First-principles data

compound; case; theory; remark; result
a-InGaZnO (In:Ga:Zn = 2:3:1); "O atom (of a hydroxyl; neighbours In at 2.20 Å (which has 6 O), In at 2.24 Å (5 O), In at 2.26 Å (5 O); H at 0.980 Å; 0.98 Å from the defect) at interstitial H (charge +1; as a hydroxyl; nearest metals Zn at 2.5 Å, Ga at 2.6 Å, In at 2.6 Å, In at 2.7 Å and In at 2.7 Å)"; HSE06 on r2SCAN geometries; "such values missed their lab check; a learned potential made the glass"; "¹⁷O quadrupole coupling C_Q (eQV_zz/h) -5.25 MHz; quadrupolar asymmetry parameter ηQ 0.22"
a-InGaZnO (In:Ga:Zn = 5:1:6); "O atom (bonded to 2 In and 2 Zn; 2.57 Å from the defect) at interstitial H (charge +1; as a hydroxyl; nearest metals In at 2.4 Å, Zn at 2.5 Å, In at 2.6 Å, In at 2.7 Å and In at 3.0 Å)"; HSE06 on r2SCAN geometries; "such values missed their lab check; a learned potential made the glass"; ¹⁷O quadrupole coupling C_Q (eQV_zz/h) -3.16 MHz
amorphous Ga2O3; O atom (bonded to 3 Ga at 1.84 to 1.93 Å), defect-free, quenched sample 5; r2SCAN with semicore states; "such values missed their lab check; a learned potential made the glass"; ¹⁷O quadrupole coupling C_Q (eQV_zz/h) 6.24 MHz
amorphous Ga-Zn oxide (Ga:Zn = 1:5); "O atom (neighbours Ga at 1.81 Å (which has 4 O), Zn at 1.95 Å (4 O), Zn at 1.95 Å (4 O); 3.18 Å from the defect) at an O vacancy holding one H (charge +1; as H on metal; the missing O was bonded to 1 Ga and 3 Zn; nearest metals Zn at 1.7 Å, Zn at 2.1 Å, Zn at 2.2 Å, Ga at 3.0 Å and Zn at 3.4 Å)"; r2SCAN meta-GGA; "such values missed their lab check; a learned potential made the glass; the sign means little, as η is near 1"; "¹⁷O quadrupole coupling C_Q (eQV_zz/h) -5.42 MHz; quadrupolar asymmetry parameter ηQ 0.99"
indium gallium oxide (amorphous, 1 In per 5 Ga); "O atom (neighbours Ga at 1.93 Å (which has 5 O), In at 2.02 Å (4 O), In at 2.11 Å (5 O); 3.42 Å from the defect) at interstitial H (charge -1; as H on metal; nearest metals In at 1.8 Å, In at 2.0 Å, Ga at 2.8 Å, Ga at 2.8 Å and In at 3.2 Å)"; HSE06 on r2SCAN geometries; "such values missed their lab check; a learned potential made the glass; usually not the lowest form at this charge; includes a lasting rearrangement of the glass; the sign means little, as η is near 1"; "¹⁷O quadrupole coupling C_Q (eQV_zz/h) 3.56 MHz; quadrupolar asymmetry parameter ηQ 0.94"
a-InGaZnO (In:Ga:Zn = 3:2:1); "O atom (bonded to 2 In and 1 Zn; to 3 In and 1 Zn without the defect; 3.74 Å from the defect) at an O vacancy (charge 0; the missing O was bonded to 1 In, 1 Ga and 1 Zn; nearest metals In at 1.8 Å, Ga at 2.5 Å, Zn at 2.6 Å, Zn at 2.7 Å and In at 3.3 Å)"; r2SCAN meta-GGA; "such values missed their lab check; a learned potential made the glass; it may ionize in a larger cell"; "¹⁷O quadrupole coupling C_Q (eQV_zz/h) 2.96 MHz; quadrupolar asymmetry parameter ηQ 0.64"
amorphous In-Ga oxide (In:Ga = 2:1); "O atom (bonded to 1 In and 2 Ga; 2.80 Å from the defect) at an O vacancy (charge +2; the missing O was bonded to 3 In and 1 Ga; nearest metals In at 2.3 Å, Ga at 2.4 Å, In at 2.5 Å, In at 3.2 Å and Ga at 3.5 Å)"; LAK on r2SCAN geometries; "such values missed their lab check; a learned potential made the glass"; ¹⁷O quadrupole coupling C_Q (eQV_zz/h) 4.11 MHz
indium zinc oxide (amorphous, 1 In per 3 Zn); "O atom (bonded to 4 Zn; 3.77 Å from the defect) at interstitial H (charge +1; as a hydroxyl; nearest metals Zn at 2.4 Å, Zn at 2.4 Å, Zn at 2.6 Å, Zn at 2.6 Å and In at 2.6 Å)"; LAK on r2SCAN geometries; "such values missed their lab check; a learned potential made the glass"; ¹⁷O quadrupole coupling C_Q (eQV_zz/h) -1.32 MHz
amorphous In-Ga-Zn oxide (In:Ga:Zn = 2:1:2); "O atom (bonded to 2 In and 1 Ga; 3.09 Å from the defect) at an O vacancy (charge +2; the missing O was bonded to 1 In, 1 Ga and 1 Zn; nearest metals Zn at 2.7 Å, Zn at 2.7 Å, Ga at 2.8 Å, In at 3.1 Å and Ga at 3.6 Å)"; HSE06 on r2SCAN geometries; "such values missed their lab check; a learned potential made the glass; includes a lasting rearrangement of the glass; the sign means little, as η is near 1"; ¹⁷O quadrupole coupling C_Q (eQV_zz/h) 6.08 MHz
indium gallium oxide (amorphous, 1 In per 2 Ga); "O atom (bonded to 2 In and 2 Ga; 3.16 Å from the defect) at an O vacancy holding one H (charge -1; as H on metal; the missing O was bonded to 2 In and 1 Ga; nearest metals In at 1.6 Å, Ga at 1.8 Å, In at 2.5 Å, Ga at 3.1 Å and Ga at 3.3 Å)"; HSE06 on r2SCAN geometries; "such values missed their lab check; a learned potential made the glass; metals trap two of the electrons, and in HSE06 such forms are almost never as stable as charge +1"; ¹⁷O quadrupole coupling C_Q (eQV_zz/h) 2.55 MHz
a-InGaZnO (In:Ga:Zn = 3:1:1); "O atom (bonded to 4 In; 2.71 Å from the defect) at an O vacancy with one H 2.9 Å away (charge -1; as H on metal; the missing O was bonded to 2 In, 1 Ga and 1 Zn; the metals nearest to the vacant site are Ga at 1.4 Å, In at 2.0 Å, In at 2.2 Å, Zn at 2.4 Å and Ga at 3.2 Å)"; LAK on r2SCAN geometries; "such values missed their lab check; a learned potential made the glass; the structure isn't a minimum in HSE06; it may ionize in a larger cell; metals trap two of the electrons, and in HSE06 such forms are almost never as stable as charge +1; the sign means little, as η is near 1"; ¹⁷O quadrupole coupling C_Q (eQV_zz/h) -1.75 MHz
indium zinc oxide (amorphous, 1 In per 2 Zn); "O atom (bonded to 4 Zn; 3.22 Å from the defect) at an O vacancy (charge +2; the missing O was bonded to 1 In and 3 Zn; nearest metals Zn at 2.5 Å, In at 2.8 Å, Zn at 2.9 Å, Zn at 3.0 Å and Zn at 3.1 Å)"; LAK on r2SCAN geometries; "such values missed their lab check; a learned potential made the glass"; ¹⁷O quadrupole coupling C_Q (eQV_zz/h) 1.82 MHz
amorphous In-Ga-Zn oxide (In:Ga:Zn = 1:4:1); "O atom (bonded to 2 Ga; to 3 Ga without the defect; 1.55 Å from the defect) at interstitial H (charge -1; as a hydroxyl; nearest metals Ga at 2.2 Å, Ga at 2.7 Å, Ga at 2.7 Å, Ga at 2.8 Å and In at 3.0 Å)"; HSE06 on r2SCAN geometries; "such values missed their lab check; a learned potential made the glass; metals trap two of the electrons, and in HSE06 such forms are almost never as stable as charge +1; includes a lasting rearrangement of the glass"; ¹⁷O quadrupole coupling C_Q (eQV_zz/h) -4.39 MHz
a-InGaZnO (In:Ga:Zn = 1:3:6); "O atom (of a hydroxyl; neighbours Zn at 2.01 Å (which has 4 O), Zn at 2.01 Å (4 O), Ga at 2.03 Å (5 O); H at 0.997 Å; 1.0 Å from the defect) at interstitial H (charge +1; as a hydroxyl; nearest metals Zn at 2.3 Å, Zn at 2.4 Å, Ga at 2.5 Å, Zn at 2.6 Å and Ga at 2.7 Å)"; r2SCAN meta-GGA; "such values missed their lab check; a learned potential made the glass"; "¹⁷O quadrupole coupling C_Q (eQV_zz/h) -4.13 MHz; quadrupolar asymmetry parameter ηQ 0.48"
indium zinc oxide (amorphous, 1 In per 1 Zn); O atom (bonded to 3 In and 1 Zn at 1.99 to 2.29 Å), undefected host, quenched structure no. 5; LAK on r2SCAN geometries; "such values missed their lab check; a learned potential made the glass"; ¹⁷O quadrupole coupling C_Q (eQV_zz/h) 2.64 MHz
indium zinc oxide (amorphous, 1 In per 5 Zn); "O atom (bonded to 4 Zn; 3.70 Å from the defect) at interstitial H (charge -1; as a hydroxyl; nearest metals Zn at 2.5 Å, Zn at 2.6 Å, Zn at 2.6 Å, Zn at 2.7 Å and In at 2.7 Å)"; LAK on r2SCAN geometries; "such values missed their lab check; a learned potential made the glass; it may ionize in a larger cell; metals trap two of the electrons, and in HSE06 such forms are almost never as stable as charge +1; includes a lasting rearrangement of the glass"; ¹⁷O quadrupole coupling C_Q (eQV_zz/h) -1.81 MHz